DFT results

Calculations on orthorhombic Lu2S2Te (Immm) with PET-OMat-S (machine-learned potential) yield a B0 of 49 GPa.
Calculations on a neutral oxygen vacancy defect (site 3 of 6) in triclinic CsP2H3O6 (P-1) (24-atom host supercell, chemical potentials taken from the elemental phases) with r2SCAN yield an energy of formation of 4.31 eV.
Calculations on KBrF6 (R-3m) with DD-RSH-CAM yield a calculated maximum bandgap in the neighbourhood of the Fermi energy of 8.031 eV and a calculated energy of the lowest unoccupied state relative to the highest occupied state of 8.031 eV.
With r²SCAN+rVV10, we obtain for the (110) face of tetragonal Fe2HfF8 (I-42m) (3.5 Å slab) (remark: doubtful: the cell isn't fully relaxed) a maximum site-projected spin moment of 3.391 Bohr magnetons.
Calculations on a neutral strontium vacancy defect in tetragonal Sr2Ag5Ga3 (P-4m2) (30-atom host supercell) with r²SCAN+D4 yield an electronic density of states near the Fermi level (within about 0.4 eV) of 0.336 states/eV per atom.
With HSE06, we obtain for orthorhombic CaTl2O4 (Cmcm) a calculated maximum bandgap in the neighbourhood of the Fermi energy of 1.070 eV and a calculated energy of the lowest unoccupied state relative to the highest occupied state of 1.070 eV.
With HSE06, we obtain for lead on the germanium site in α-PbO2-type GeO2 (1-in-8 replacement) a length of lattice vector a of 4.391 angstrom, a b of 5.402 angstrom, a unit cell dimension c of 4.855 angstrom, a mean dopant–neighbour distance over the 6 closest atoms of 2.095 angstrom and a change in average atomic volume of 5.615 %.
With r²SCAN+rVV10, we obtain for the (100) face of tetragonal Ni3Fe (P4/nmm) (7.3 Å slab) a total magnetic moment per atom of 1.29 μB/atom.
Calculations on rhombohedral Pb3Sn2S2Se3 (R3m) with PET-MAD-S 1.6 (machine-learned potential) (remark: without LO-TO splitting) yield an ω_max(Γ) of 240 1/cm.
With PBEsol, we obtain for a neutral Ni-on-Pt antisite (5-fold site) in Ca2Pt3NiGe4 (P-4m2) (30-atom cell) an electronic density of states near the Fermi level (within about 0.4 eV) of 0.507 states/eV per atom.
Calculations on magnesium on the bismuth site (site 1 of 2) in trigonal GeBi4Te7 (P-3m1) (1-in-12 replacement) with HSE06 (remark: doubtful: it includes the strain energy of another functional's geometry) yield a ΔE_sub of -0.69 eV.
Calculations on a neutral Pd vacancy in BaPd2Al5 (Immm) (32-atom cell) with HSE06 yield an electronic density of states near the Fermi level (within about 0.4 eV) of 0.304 states/eV per atom.